formula  space group  case  functional  density of states within about 0.2 eV of the Fermi level [states/eV per atom]
HfTa2C2(0 1 0) surface  No. 71  8.6 Å thick film  DFT-PBEsol  0.369
TiGaAl(0 0 1) surface  No. 141  18.0 Å thick film  r2SCAN+SOC  0.419